Simulation summary

Compound; Space group; System; Method; Remark; Formation energy [eV per atom]
Mn₃Ni₃AsP₂; P6̄, no. 174; -; DFT (PBEsol); -; -0.52
TiWCSi; R3m; -; AM05; doubtful: it includes the strain energy of another functional's geometry; -0.40
BiTaO₄; I4₁/amd, no. 141; -; PW91; -; -2.23
Tl3ClBr2; P-6m2; -; DFT (PBE); -; -0.97
InGaN₂; P4̄m2, no. 115; -; SevenNet-0 (machine-learned potential); -; -0.18
pyrite CuS₂; -; starting from the Pa-3 structure; PET-OMat-S (machine-learned potential); doubtful: it includes the strain energy of another functional's geometry; -0.10
Zn3STe2; P3m1; -; DFT (PBE); -; -0.55
ReSSe; P6₃mc, no. 186; -; PBE+D3(BJ); -; -0.27
HfTi₂NiSi₄; Pm, no. 6; -; PET-OMat-S (machine-learned potential); -; -0.56
InAlGaSb₃; Cm, no. 8; -; PET-MAD-S 1.6 (machine-learned potential); -; -0.22
Ta₂WMoP₄; Pm, no. 6; -; DFT (PBE); -; -0.65
InPbTe₂; P4/mmm, no. 123; -; AM05; -; -0.30